[HSE06] AgAuNi8Sn2 in P3m1: computed band gap = 0.00 eV
[WC] beta-Si2U, +3% equibiaxial strain in (10-10), other strain components zero: density of states within about 0.2 eV of the Fermi energy = 1.857 states/eV per atom, average band velocity magnitude at EF = 1.654 10⁵ m/s, spin polarization around the Fermi energy = 49.30 %, largest local spin magnetic moment μ_spin = 1.483 μ_B